CsGeBiBr₆ [P312] was studied in HISS, where its theoretical band gap equals 3.87 eV.
Within SevenNet-l3i5 (machine-learned potential), Nb2WCo5Ni4 [Pmm2] is found to have a mean atomic volume of 12.2 Å3/atom.
Within PET-OMat-S (machine-learned potential), Cu₉Ca₂Sr [R-3m] (biaxial ε∥ = -2%, (0001) plane) is found to have an energy relative to the unstrained structure of 4.284 meV per atom and an average in-plane normal stress (+ tensile, − compressive) of -2.147 GPa.
Sn₃Y₂ [Cmcm] was studied in HISS, where its electronic density of states near the Fermi level (within about 0.2 eV) equals 0.410 states/eV per atom.
Within LDA, Al₂AgCuS₃Te [Cm] (remark: doubtful: it includes the strain energy of another functional's geometry) is found to have a relative energy vs. the P1 ordering with 67% heteroatomic pairs of 9.306 meV per atom.
K₂H₄CoTe₂O₁₀ [P-1] was studied in N12, where its magnetization M equals 0.05 μB/atom.
Within HSE06, CuAu₇ [I4/mmm] is found to have a theoretical band gap of 0.00 eV.
Within r²SCAN, Al₅CoRh₄ [P4/mmm] is found to have an elastic constant C13 of 134.0 GPa, an elastic constant C33 of 342.8 GPa, an elastic constant C44 of 128.1 GPa, a maximum site-projected spin moment of 0.724 μ_B, a polycrystalline Poisson's ratio ν (Hill average) of 0.257 and a polycrystalline longitudinal sound velocity of 6.841 km s⁻¹.
Fe₇ScZr [Cm] was studied in MACE-MPA-0 (machine-learned potential), where its bulk modulus K equals 141 GPa.
Lu₂MgB₆ [P6/mmm] (ordered P6/mmm structure with 33% unlike-atom pairs) was studied in GGA-PBEsol, where its mean atomic volume equals 10.5 Å3/atom.
YIr2GeP [I4mm] was studied in MACE-MPA-0 (machine-learned potential) (remark: without LO-TO splitting), where its top zone-centre optical mode equals 361 cm^-1.
Within r²SCAN, FeMg₃O₄ [Cmmm] (remark: not the ground state) is found to have a magnetization M of 0.00 μB/atom.
Ba2Al2O5 [P4/mmm] was studied in HSE06, where its bulk modulus K equals 142 GPa.
Mg2GaAl2 [P2/m] was studied in PET-MAD-S 1.6 (machine-learned potential), where its bulk modulus K equals 54 GPa.
CoFe2Si [Fm-3m] was studied in MACE-MPA-0 (machine-learned potential), where its Voigt–Reuss–Hill shear modulus equals 58.49 GPa, its Young's modulus E in the Hill approximation equals 159.0 GPa, its elastic constant C11 equals 210.4 GPa, its elastic constant C12 equals 178.0 GPa, its elastic constant C44 equals 127.4 GPa and its polycrystalline Poisson's ratio ν (Hill average) equals 0.360.
PtVMoS6 [Cm] (at 2 GPa) was studied in PBEsol+DMFT, where its largest screened d-shell local moment in the paramagnetic phase equals 0.201 μ_B, its largest instantaneous d-shell magnetic moment equals 1.775 μ_B and its quasi-particle mass in units of the bare band mass equals 1.126.
Co₃Fe [P4/mmm] was studied in PBEsol+SOC, where its magnetization M equals 1.94 μB/atom.
Ga₃Pt₂Mg₂ [C2/m] was studied in vdW-DF-C09 (remark: doubtful: it includes the strain energy of another functional's geometry), where its enthalpy of formation equals -0.63 eV/atom.
rock salt ThS was studied in LDA, where its bulk modulus K equals 137 GPa. Experimentally, it has a bulk modulus of 145 GPa (static compression).
Within r²SCAN, In₄HgPd [P4/mmm] (remark: without LO-TO splitting) is found to have a top zone-centre optical mode of 158 cm^-1.
AlIn₄P₃Sb₂ [Imm2] was studied in r²SCAN, where its mh* (harmonic average over directions) equals 0.122 mₑ, its Voigt–Reuss–Hill shear modulus equals 30.32 GPa, its Young's modulus E in the Hill approximation equals 77.80 GPa, its polycrystalline Poisson's ratio ν (Hill average) equals 0.283 and its empirically estimated Vickers hardness equals 4.578 GPa.
PdCo3Ni4Ge4 [P3m1] was studied in r²SCAN (remark: doubtful: the cells may be in different spin or electronic states, so their differences needn't come from the stated change), where its enthalpy of formation equals -0.09 eV/atom.
Within r²SCAN, MgSn₂Pb₂S₅ [R3m] (at 6 GPa) is found to have a mean atomic volume of 22.1 Å3/atom.
Rb2NaTa3O9 [P-3m1] was studied in MACE-MPA-0 (machine-learned potential), where its enthalpy of formation equals -2.74 eV/atom.